Computed values

Calculations on Ca4 Sb2 Te1 (#122) (at 300 K) with r2SCAN+rVV10 yield a heat-carrier mean free path (median) of 22 nm, a v$_{median}$ of heat-carrying phonons of 2.3 km s⁻¹ and a median lifetime of heat-carrying phonons of 8.0 ps. Calculations on Cu2 O5 Y2 (#62) (at 300 K) with r²SCAN yield a heat-carrier mean free path (median) of 83 nm, a v$_{median}$ of heat-carrying phonons of 2.9 km s⁻¹ and a median lifetime of heat-carrying phonons of 27 ps. Calculations on SrMgP3O2N5 (P21/c) (at 300 K) with r²SCAN yield a heat-carrier mean free path (median) of 40 nm, a v$_{median}$ of heat-carrying phonons of 3.8 km s⁻¹ and a median lifetime of heat-carrying phonons of 8.9 ps. With r²SCAN, we obtain for P2 S8 Zn3 (#118) (at 600 K) a heat-carrier mean free path (median) of 40 nm, a v$_{median}$ of heat-carrying phonons of 2.8 km s⁻¹ and a median lifetime of heat-carrying phonons of 12 ps.